Simulation summary

At the r²SCAN+SOC level, S substituting for C (S_C) in rhombohedral TiTaCN (space group R3m) (1 of 7 replaced) shows a mean density of states in a window of roughly ±0.4 eV centred on EF of 0.376 states/eV per atom. According to DFT (PBE), neutral interstitial Ge (Ge_i) in rhombohedral Ge (space group R-3m) (biaxially strained by +2% in the (111) plane, cell of 32 atoms) has a calculated HOMO-LUMO gap of 0.000 eV. According to optB88-vdW, a free-standing 2D crystal of trigonal HfTe2 (space group P-3m1) (1L) (remark: doubtful: it includes the strain energy of another functional's geometry) has an enthalpy of formation of -0.74 eV per atom. At the PBE+D3(BJ) level, a neutral Te monovacancy (V_Te) (site 3 of 5) in monoclinic BiSb3SeTe5 (space group Cm) (periodic cell with 30 atoms) shows a calculated largest Eg near the Fermi energy of 0.206 eV and a calculated HOMO-LUMO gap of 0.206 eV. According to HSE06 hybrid DFT, orthorhombic GeAsSe (space group Pnna) has a calculated bandgap of 1.97 eV. At the r²SCAN+rVV10 level, a neutral Ti monovacancy (V_Ti) in rhombohedral Hf2Ti2C3N (space group R-3m) (32-atom supercell, elemental reference states) (remark: doubtful: it includes the strain energy of another functional's geometry) shows an energy of formation of 9.24 eV. At the r²SCAN+rVV10 level, a neutral Sb monovacancy (V_Sb) in trigonal ordered GaSb0.25As0.75 (space group P3m1) (32-atom supercell, elemental reference states) (remark: doubtful: it includes the strain energy of another functional's geometry) shows an energy of formation of 2.56 eV. At the rev-vdW-DF2 level, monoclinic SnPtS4 (space group P2/m) (remark: without LO-TO splitting) shows a maximum zone-center phonon frequency (no LO-TO splitting) of 329 1/cm. At the DFT-LDA level, the (100) surface of Cd4ZnTe5 (space group Imm2) (6.9 Å film) (remark: doubtful: it includes the strain energy of another functional's geometry) shows a surface energy γ of 0.42 J/m². According to DFT (PBEsol), the (010) facet of CaC2-II (space group C2/c) (film thickness 8.2 Å) has a calculated lowest direct band-gap energy E_dir of 1.915 eV. At the DFT (PBEsol) level, Al substituting for Pb (Al_Pb) in a sheet of PbO (6.25% Al-doped) shows a work function Φ of 2.26 eV. At the PW91 level, a (111) film of CoSi2 (about 12 Å thick, with Ti for the outermost Si) (remark: doubtful) shows a mean density of states in a window of roughly ±0.2 eV centred on EF of 0.773 states/eV per atom. According to PBE+D3(BJ), triclinic InGa3TeSe3 (space group P1) has a unit cell dimension a of 3.922 angstrom, a unit-cell edge length b of 6.770 angstrom and a unit-cell parameter c of 16.71 angstrom. At the DFT (PBEsol) level, δ-TiH2 shows a mean density of states in a window of roughly ±0.2 eV centred on EF of 0.580 states/eV per atom and a mean carrier speed at the Fermi energy of 1.916 10⁵ m/s. At the DFT (PBE) level, the (100) surface of Zr4TiC5 (space group C2/m) (4.7 Å film) shows a mean nearest-neighbor separation of 2.132 angstrom, a geometric slab thickness excluding atomic radii of 3.349 angstrom and a min. internuclear distance of 2.069 angstrom. At the PBE+D3(BJ) level, a sheet of TiSSe (space group P-3m1) (4 layers) shows a work function Φ of 5.90 eV. At the HSE06 hybrid DFT level, a neutral P monovacancy (V_P) (next to 3 Ag and 6 Ca) in trigonal Ca3Ag3AsP2 (space group P3) (periodic cell with 27 atoms) shows a largest single-site spin moment (m_max) of 0.035 μ_B. At the r²SCAN+rVV10 level, a neutral O monovacancy (V_O) (site 2 of 3) in MoO3-II (32-site supercell, μ_O at the O-rich limit) shows an energy of formation of 4.84 eV. At the DFT-LDA level, Bi substituting for Ge (Bi_Ge) in hexagonal ordered Ge0.5Si0.5C (space group P-6m2) (1 of 9 replaced) (remark: doubtful: the moment doesn't fit the electron count, so bands are partly filled on this k-mesh) shows a net spin magnetization integrated over the cell of 0.862 μ_B and a largest single-site spin moment (m_max) of 0.158 μ_B. At the DFT-LDA level, the (110) facet of cubic Au (space group Im-3m) (film thickness 6.9 Å) (remark: doubtful) shows a mean density of states in a window of roughly ±0.2 eV centred on EF of 0.302 states/eV per atom. At the DFT (PBEsol) level, the (010) facet of monoclinic ordered Ga0.75Al0.25N (space group Cm) (film thickness 7.9 Å) shows a mean nearest-neighbor separation of 1.875 angstrom, a geometric slab thickness excluding atomic radii of 6.438 angstrom and a min. internuclear distance of 1.793 angstrom. According to DFT (PBEsol), the (101) facet of tetragonal CuO (space group P42/mmc) (film thickness 10.1 Å) has a work function Φ of 5.47 eV. Experiment gives CuO (C2/c) a work function of 5.34 eV (photoemission). According to DFT (PBEsol), Mg substituting for In in In2GeSiO7 (space group Cm) (25% Mg) has a net spin magnetization integrated over the cell of 1 μ_B and a largest single-site spin moment (m_max) of 0.174 μ_B. According to DFT (PBEsol), a neutral Te monovacancy (V_Te) (next to 1 Cd and 3 Mn) in monoclinic CdMnTe2 (space group Cm) (periodic cell with 32 atoms) has a net spin magnetization integrated over the cell of 0.000 μ_B and a largest single-site spin moment (m_max) of 4.215 μ_B. At the PW91 level, a (001) film of Sc2InN3 (about 10 Å thick ({110} on the underlying cubic axes), with Y for the outermost Sc) shows an E_vac − E_CBM of 2.37 eV. At the PET-OMat-S (machine-learned potential) level, tetragonal SrCo2As2 (space group I4/mmm) shows an enthalpy of formation of -0.61 eV per atom. According to optB88-vdW, neutral interstitial Se (Se_i) in sudovikovite (PtSe2) (biaxially strained by +2.4% in the (0001) plane, cell of 27 atoms) has a mean density of states in a window of roughly ±0.4 eV centred on EF of 0.339 states/eV per atom. At the DFT (PBEsol) level, trigonal Ru7Rh3 (space group P3m1) shows a mean density of states in a window of roughly ±0.4 eV centred on EF of 0.957 states/eV per atom. According to DFT (PBEsol), NiWO4 (space group P2/c) has a min. internuclear distance of 1.812 angstrom. According to r2SCAN meta-GGA, the (110) facet of orthorhombic ZrSnS4 (space group Imma) (film thickness 5.1 Å) has a calculated bandgap of 1.29 eV. According to PET-OMat-S (machine-learned potential), the (10-10) surface of α-Ta2C (space group P-3m1) (10.8 Å film) has a surface energy γ of 3.23 J/m². According to DFT (PBEsol), CoCuAl (space group I4mm) has a unit cell dimension a of 2.833 angstrom, a unit-cell parameter c of 8.608 angstrom, a density of 7.183 g cm⁻³, a mean nearest-neighbor separation of 2.429 angstrom and a min. internuclear distance of 2.405 angstrom.